Q: What does B2GP-PLYP-D3(BJ)//ωB97X-D3(BJ) give for gaseous SnHBr (name: bromohydridotin) (remark: not checked against measurements)?
A: The first vertical ionization energy is 9.10 eV, the IE_ad is 8.92 eV, the EA_v is 1.28 eV, the electron affinity (adiabatic) is 1.44 eV and the vertical detachment energy (VDE) of the anion is 1.51 eV.

Task: estimate the ωB97M-V//ωB97X-D3(BJ) result for gaseous SiHClBr (name: bromochlorosilyl radical) (remark: not checked against measurements).
Answer: first vertical ionization energy 8.69 eV, EA_v 1.62 eV, electron affinity (adiabatic) 2.54 eV and vertical detachment energy (VDE) of the anion 3.21 eV

Task: estimate the PBE0-D3(BJ)//ωB97X-D3(BJ) result for gaseous GeF3Cl (name: chlorotrifluorogermane).
Answer: first vertical ionization energy 13.28 eV

Q: What does CCSD(T)//ωB97X-D3(BJ) give for gaseous NbCl3 (name: niobium trichloride) (remark: not checked against measurements)?
A: The first vertical ionization energy is 8.18 eV, the IE_ad is 7.98 eV, the EA_v is 1.79 eV, the electron affinity (adiabatic) is 2.12 eV and the vertical detachment energy (VDE) of the anion is 2.41 eV.

Task: estimate the r2SCAN-D4//ωB97X-D3(BJ) result for gaseous AlCl(NCO) (name: chloro(isocyanato)aluminium) (remark: not checked against measurements).
Answer: first vertical ionization energy 8.80 eV, IE_ad 7.85 eV, EA_v 1.59 eV, electron affinity (adiabatic) 2.10 eV and vertical detachment energy (VDE) of the anion 2.64 eV

Q: What does CCSD(T)//ωB97X-D3(BJ) give for gaseous Sc(NH2)2 (name: diamidoscandium) (remark: not checked against measurements)?
A: The first vertical ionization energy is 5.93 eV, the IE_ad is 5.85 eV, the EA_v is 0.75 eV, the electron affinity (adiabatic) is 0.82 eV and the vertical detachment energy (VDE) of the anion is 0.81 eV.

Q: What does CCSD(T)//ωB97X-D3(BJ) give for gaseous Zr(NMe2) (name: (dimethylamido)zirconium) (remark: not checked against measurements; a ground state's spin is unsure)?
A: The first vertical ionization energy is 5.94 eV, the IE_ad (rearranged cation structure) is 5.88 eV, the EA_v is 0.28 eV and the electron affinity (adiabatic) is 0.42 eV.

Q: What does ωB97M-V//ωB97X-D3(BJ) give for gaseous InH2(NEtMe) (name: (ethylmethylamido)dihydridoindium) (remark: not checked against measurements)?
A: The first vertical ionization energy is 7.79 eV, the IE_ad is 7.28 eV, the electron affinity (adiabatic) is 0.45 eV and the vertical detachment energy (VDE) of the anion is 1.22 eV.